| crystal | space group | system | method | remark | result |
|---|---|---|---|---|---|
| hexagonal boron nitride | - | $\mathrm{Mg_{B}}$–$\mathrm{V_{N}}$ complex, at the measured lattice, charge -1, spin 1/2, about Cs symmetry, nucleus: Mg with 3 N at 1.91 to 2.34 Å, part of the defect, 2.36 Å from the atom with the most spin | DD-PBE0 on HSE06 geometries | - | quadrupole coupling eQVzz/h of ²⁵Mg 17.8 MHz; net spin on the atom (in its Voronoi cell) 0.089 electrons |
| magnesium oxide | Fm-3m | $\mathrm{Hf_{Mg}}$ defect, charge 0, spin 1, about C2h symmetry, nucleus: Mg with 6 O at 2.10 to 2.18 Å, 2.95 Å from the atom with the most spin, mean of 2 alike | HSE06 | - | quadrupole coupling eQVzz/h of ²⁵Mg -2.46 MHz; field-gradient asymmetry η 0.29; net spin on the atom (in its Voronoi cell) 0.044 electrons; net s spin on the atom (in its PAW sphere) 0.002 electrons; net p spin on the atom (in its PAW sphere) 0.002 electrons; net d spin on the atom (in its PAW sphere) 0.003 electrons |
| β-silicon nitride | - | $\mathrm{Mg_{Si}}$–$\mathrm{P_{Si}}$ complex, charge 0, spin 1/2, about C1 symmetry, nucleus: Mg with 4 N at 1.92 to 2.00 Å, part of the defect, 2.0 Å from the atom with the most spin | HSE06 | the sign means little, as η is near 1 | quadrupole coupling eQVzz/h of ²⁵Mg -7.84 MHz; field-gradient asymmetry η 0.98 |
| sapphire (aluminum oxide) | - | $\mathrm{Hf_{Al}}$–$\mathrm{Mg_{Al}}$ complex, charge -1, spin 1/2, about C3 symmetry, nucleus: Mg with 6 O at 1.96 to 2.13 Å, part of the defect, 2.78 Å from the atom with the most spin | HSE06 | - | quadrupole coupling eQVzz/h of ²⁵Mg 4.14 MHz; field-gradient asymmetry η 0.00; net spin on the atom (in its Voronoi cell) 0.014 electrons; net p spin on the atom (in its PAW sphere) 0.001 electrons; net d spin on the atom (in its PAW sphere) 0.002 electrons |
| 4H-silicon carbide | P6$_{3}$mc | $\mathrm{Mg_{Si}}$–$\mathrm{O_{C}}$ complex, 4H polytype, charge +1, spin 1/2, on the hexagonal site of C and the quasi-cubic site of Si, about C1 symmetry, nucleus: Mg with 3 C at 2.05 to 2.16 Å and 1 O at 2.09 Å, part of the defect, 2.16 Å from the atom with the most spin | PBEsol on HSE06 geometries | - | quadrupole coupling eQVzz/h of ²⁵Mg -14.3 MHz; net spin on the atom (in its Voronoi cell) 0.044 electrons |
| C | Fd-3m | Mg on C's site next to interstitial H, charge 0, spin 1/2, about Cs symmetry, nucleus: Mg with 1 H at 1.56 Å and 10 C at 1.80 to 2.49 Å, part of the defect, 1.8 Å from the atom with the most spin | PBEsol on HSE06 geometries | the sign means little, as η is near 1 | quadrupole coupling eQVzz/h of ²⁵Mg -27.9 MHz |
| ordered Hf$_{0.5}$Zr$_{0.5}$O$_{2}$ | Pc | $\mathrm{Mg_{Hf}}$–$\mathrm{V_{O}}$ complex, polar orthorhombic phase, Hf and Zr in alternate (001) planes, charge -1, spin 1/2, on the O site with 2 Hf and 1 Zr at a mean 2.11 Å, about C1 symmetry, nucleus: Mg with 5 O at 2.09 to 2.19 Å, part of the defect, 3.97 Å from the atom with the most spin | PBEsol on HSE06 geometries | - | quadrupole coupling eQVzz/h of ²⁵Mg -7.09 MHz; net spin on the atom (in its Voronoi cell) 0.108 electrons |
| bixbyite In2O3 | Ia-3 | Mg on In's site next to Mg on In's site, charge -1, spin 1/2, on the In site with 6 O at a mean 2.18 Å and the In site with 6 O at a mean 2.19 Å, about C1 symmetry, nucleus: Mg with 6 O at 2.12 to 2.26 Å, part of the defect, 2.26 Å from the atom with the most spin | HSE06 | this charge is never the stable one | quadrupole coupling eQVzz/h of ²⁵Mg 5.78 MHz; field-gradient asymmetry η 0.42; net spin on the atom (in its Voronoi cell) -0.004 electrons; net s spin on the atom (in its PAW sphere) -0.001 electrons; net p spin on the atom (in its PAW sphere) -0.001 electrons |